| crystal | space group | case | method | lowest zone-center optical phonon frequency (negative if imaginary) [cm-1] |
|---|---|---|---|---|
| Zn6SeSTe4 | I222, No. 23 | (010) plane strained biaxially by -2.4% | HSE06 | 48.57 |
| RbSnTe2F | P21/m, No. 11 | - | GGA-PBEsol | 43.38 |